optB88-vdW//rev-vdW-DF2 gives the reaction Ru(chd)* → Ru* + chd* on Ru(0001) precovered with 1.9 C6H6 per nm² (1.59 nm² cell, chd: 1,3-cyclohexadiene) (remark: the same calculation in rev-vdW-DF2 missed its lab check on clean surfaces' barriers; the saddle is mainly another motion than the bond's breaking; the clean surface's cell may differ in width) an energy of the transition state less that on the clean surface, both relative to the gas of 2.17 eV.

r2SCAN+rVV10//rev-vdW-DF2 predicts that the reaction Ni(CO)4* → Ni(CO)3* + CO* on Al/Ni-terminated NiAl(110) precovered with 5.3 CH3 per nm² (cell cross-section 0.94 nm^2) (remark: the same calculation in rev-vdW-DF2 missed its lab check on clean surfaces' barriers; counts from the reactant's rearranged layer; the top may be too high, as its layer is in a higher form than the reactant's; it binds differently on the clean surface; the top lies below the separated reactants or products) has an energy of the transition state less that on the clean surface, both relative to the gas of 0.05 eV.

RPBE//rev-vdW-DF2 gives the reaction Ni(CH2CHCH2)(Cp)* → Ni(CH2CHCH2)* + (Cp)* on Ni/Si-terminated NiSi(111) precovered with 2.6 Si per nm² (1.16 nm² cell) (remark: the clean surface was searched harder than the layer; DFT didn't follow the whole path; the clean surface's value is doubtful; it binds differently on the clean surface) an energy of the transition state less that on the clean surface, both relative to the gas of 0.67 eV.

optB88-vdW//rev-vdW-DF2 predicts that the reaction Mo(CH2CHCH2)Cp(CO)2* → MoCp(CO)2* + CH2CHCH2* on Mo(110) precovered with 1.7 CH2CHCH2 per nm² (cell cross-section 1.75 nm^2) (remark: the same calculation in rev-vdW-DF2 missed its lab check on clean surfaces' barriers; the clean surface's value is doubtful) has an energy of the transition state less that on the clean surface, both relative to the gas of 0.37 eV.

rev-vdW-DF2 gives the reaction Ti(N(CH3)2)4* → Ti(CH3NCH2)(N(CH3)2)3* + H* on Si-terminated C54-TiSi2(111) precovered with 17.6 Ti per nm² (cell cross-section 1.82 nm^2) (remark: this method missed its lab check on clean surfaces' barriers; the barrier may be too high, as the path starts above the reactants' lowest state; the program warned about an electronic state; the clean surface was searched harder than the layer; it binds differently on the clean surface) an energy of the transition state less that on the clean surface, both relative to the gas of -2.24 eV.

RPBE//rev-vdW-DF2 gives the reaction Al(CH3)3F* → Al(CH3)3* + F* on Al-terminated RuAl(100) precovered with 16.7 F per nm² (1.07 nm² cell) (remark: the barrier may be far too high, as the path may not begin at the reactant's lowest pose; the saddle has no imaginary mode on a rigid slab; the surface itself rearranges; the layer rearranges into a higher form than its reference, and a lower one may exist; the search may have missed a lower arrangement of the layer; it binds differently on the clean surface) an energy of the transition state less that on the clean surface, both relative to the gas of 3.02 eV.

optB88-vdW//rev-vdW-DF2 predicts that the reaction AlH3(N(CH3)3)* → AlH3* + N(CH3)3* on Ir(111) precovered with 11.6 Al per nm² (cell cross-section 1.03 nm^2) (remark: the same calculation in rev-vdW-DF2 missed its lab check on clean surfaces' barriers; the barrier may be too high, as the path starts above the reactants' lowest state; the saddle has no imaginary mode on a rigid slab; the search may have missed a lower arrangement of the layer; the clean surface's value is doubtful) has an energy of the transition state less that on the clean surface, both relative to the gas of 1.54 eV.

RPBE//rev-vdW-DF2 predicts that the reaction H2* → 2 H* on Al/Sc-terminated Al3Sc(111) precovered with 13.8 N per nm² (1.16 nm² cell) (remark: the surface itself rearranges; counts from the reactant's rearranged layer; the layer is metastable; it binds differently on the clean surface) has an energy of the transition state less that on the clean surface, both relative to the gas of 0.56 eV.

rev-vdW-DF2 gives the reaction Rh(cod)(Cp)* → Rh(cod)* + (Cp)* on Rh(111) precovered with 5.1 O per nm² (1.57 nm² cell, cod: 1,5-cyclooctadiene) (remark: this method missed its lab check on clean surfaces' barriers; the clean surface's value is doubtful; the saddle is mainly another motion than the bond's breaking) an energy of the transition state less that on the clean surface, both relative to the gas of 0.11 eV.

RPBE//rev-vdW-DF2 gives the reaction AlH3(N(CH3)3)* → AlH2(N(CH3)3)* + H* on Al-terminated θ-CuAl2(001) precovered with 1.1 dmap per nm² (1.83 nm² cell, dmap: 1-dimethylamino-2-propoxide) (remark: the surface itself rearranges; the clean surface's cell may differ in width) an energy of the transition state less that on the clean surface, both relative to the gas of 0.17 eV.

optB88-vdW//rev-vdW-DF2 gives Co(CO)₃(NO)(ads) → Co(CO)₃(ads) + NO(ads) on CoSi₂(111) (Si termination, Si precoverage 16.1 nm⁻²) (cell cross-section 1.12 nm^2) (remark: the same calculation in rev-vdW-DF2 missed its lab check on clean surfaces' barriers; the clean surface's value is doubtful; it binds differently on the clean surface) an energy of the transition state less that on the clean surface, both relative to the gas of 0.12 eV.

r2SCAN+rVV10//rev-vdW-DF2 predicts that the reaction OH* → H* + O* on Co/Si-terminated CoSi(100) precovered with 15.4 Si per nm² (cell cross-section 1.17 nm^2) (remark: the same calculation in rev-vdW-DF2 missed its lab check on clean surfaces' barriers; the barrier may be too high, as the path starts above the reactants' lowest state; the surface itself rearranges; the slab's lower magnetic state isn't used) has an energy of the transition state less that on the clean surface, both relative to the gas of -0.50 eV.

rev-vdW-DF2 gives bond scission in SiI₄* giving SiI₃* + I* on Si-terminated tetragonal MoSi₂(112) after adsorption of an additional 7.3 Si atoms nm⁻² (cell cross-section 1.24 nm^2) (remark: this method missed its lab check on clean surfaces' barriers; the search may have missed a lower arrangement of the layer; the clean surface was searched harder than the layer; it binds differently on the clean surface; the clean surface's value is doubtful) an energy of the transition state less that on the clean surface, both relative to the gas of 0.83 eV.